Simulation summary

The reaction Mo(cht)(CO)3 → Mo(cht)(CO)2* + CO* (Mo(cht)(CO)3 = tricarbonyl(cycloheptatriene)molybdenum) at a full inhibitor layer of acetic acid (bound by AcOH → C2H3O2* + ½ H2; 7.4 per nm²), less one molecule per cell, on clean W(110) surface (slab cell with a surface area of 1.48 nm²) was studied in r²SCAN+rVV10 (remark: not checked against measurements; a lower path may exist; an unconfirmed saddle), where its transition-state energy relative to the separated reactants equals 1.36 eV, its E_a from the adsorbed state equals 1.90 eV and its ΔE_TS, inhibited minus uninhibited surface, each at its best site equals 7.43 eV. Within r²SCAN+rVV10, the reaction O-H* + WF6 → O-WF5* + HF at a full inhibitor layer of acetic acid (bound by AcOH + OH* → C2H3O2* + H2O; 3.4 per nm²), less one molecule per cell, on amorphous SiO2 with 4.1 OH per nm² (1.45 nm² cell) (remark: not checked against measurements; one patch of a glass that a learned potential made; the slab has a lower form) is found to have a transition-state energy relative to the separated reactants of 0.39 eV, an E_a from the adsorbed state of 0.80 eV, a ΔE_TS, inhibited minus uninhibited surface, each at its best site of 0.44 eV, an energy of the adsorbed products relative to the separated reactants of -0.48 eV and a ΔE, separated reactants → separated products of -0.02 eV. Within r²SCAN+rVV10, the reaction RuCp2 → C10H9Ru* + H* (by C-H scission, with the H going to the surface's N; RuCp2 = bis(cyclopentadienyl)ruthenium) at a full inhibitor layer of trimethoxy(propyl)silane (bound by Si(nPr)(OMe)3 → SiC5H13O2* + CH3O*; 1.7 per nm²) on bare TiN(100) (1.78 nm² cell) (remark: not checked against measurements) is found to have a transition-state energy relative to the separated reactants of 1.55 eV, an E_a from the adsorbed state of 2.04 eV, a ΔE_TS, inhibited minus uninhibited surface, each at its best site of 1.32 eV and an energy of the adsorbed products relative to the separated reactants of 1.28 eV. The reaction Ru(PhEt)(Et-chd) → Ru(PhEt)* + Et-chd* (Ru(PhEt)(Et-chd) = (1-ethyl-1,4-cyclohexadiene)(ethylbenzene)ruthenium) at a full inhibitor layer of (dimethylamino)trimethylsilane (bound by SiMe3(NMe2) → SiC5H14N* + ½ H2; 1.9 per nm²), less one molecule per cell, on clean Ru(0001) surface (slab cell with a surface area of 1.57 nm²) was studied in optB88-vdW//r²SCAN+rVV10 (remark: not checked against measurements; from a constrained structure, not a true saddle; the inhibitors move aside, over an unknown barrier), where its transition-state energy relative to the separated reactants equals -0.61 eV, its E_a from the adsorbed state equals 0.60 eV and its ΔE_TS, inhibited minus uninhibited surface, each at its best site equals 1.20 eV. The reaction N-H* + Ru(PhEt)(Et-chd) → N-Ru(Et-chd)(PhEt·H)* (Ru(PhEt)(Et-chd) = (1-ethyl-1,4-cyclohexadiene)(ethylbenzene)ruthenium) at a full inhibitor layer of acetic acid (bound by AcOH + NH2* → C2H3O2* + NH3; 4.3 per nm²), less one molecule per cell, on amorphous Si3N4 with 4.3 NH2 and 4.3 NH per 100 Å² of surface (slab cell with a surface area of 1.16 nm²) was studied in rev-vdW-DF2//r²SCAN+rVV10 (remark: not checked against measurements; a spectator ligand has slipped on or left its metal; an unconfirmed saddle; its edge-sharing tetrahedra may be unusually reactive; one patch of a glass that a learned potential made; the slab has a lower form), where its transition-state energy relative to the separated reactants equals 1.84 eV and its ΔE_TS, inhibited minus uninhibited surface, each at its best site equals 0.78 eV. The reaction O-H* + HfCp2Cl2 → O-Hf(C5H5)Cl2* + CpH (HfCp2Cl2 = dichlorobis(cyclopentadienyl)hafnium) at a full inhibitor layer of (dimethylamino)trimethylsilane (bound by SiMe3(NMe2) + H* → SiC3H9* + C2H7N; 2.5 per nm²), less one molecule per cell, on amorphous HfO2 surface with an OH density of 6.7 nm⁻² (slab cell with a surface area of 1.19 nm²) was studied in r²SCAN+rVV10 (remark: not checked against measurements; from a constrained structure, not a true saddle; one patch of a glass that a learned potential made), where its transition-state energy relative to the separated reactants equals 1.30 eV, its E_a from the adsorbed state equals 2.36 eV and its ΔE_TS, inhibited minus uninhibited surface, each at its best site equals 2.00 eV. Within r²SCAN on r²SCAN+rVV10 geometries, the reaction Si-O + H2 → Si-H + H-O of one molecule with one Si-O bond in organosilicate glass (SiCOH) with one methyl group to each Si (modelled as Si22C22O33H66) (at one 1.64 Å bond picked as typical, with the attacked Si bonded to 2 O and 2 C, and the leaving O to 2 Si at an angle of 149° to the bond) (remark: barely checked against measurements; the glass is a bond-switching model; probably about 0.2 eV too low, to judge by coupled cluster on molecules) is found to have a transition-state energy relative to the gas-phase molecule and pristine glass of 2.81 eV and an activation energy E_a from the lowest-energy pre-reaction state at the bond of 2.69 eV. Within rev-vdW-DF2//r²SCAN+rVV10, the reaction Ru(tmm)(CO)3 → Ru(tmm)(CO)2* + CO (Ru(tmm)(CO)3 = tricarbonyl(trimethylenemethane)ruthenium) at a full inhibitor layer of aniline (bound by aniline + OH* → C6H6N* + H2O; 2.3 per nm²) on hydroxylated (-111) surface of monoclinic ZrO2, with 4.5 bridging OH groups per nm² (slab cell with a surface area of 1.33 nm²) (remark: not checked against measurements) is found to have a transition-state energy relative to the separated reactants of 1.40 eV, an E_a from the adsorbed state of 2.11 eV, a ΔE_TS, inhibited minus uninhibited surface, each at its best site of 0.48 eV and an energy of the adsorbed products relative to the separated reactants of 1.08 eV.